[HSE06] ordered Ba0.25Ca0.75S in #194: calculated band gap = 3.08 eV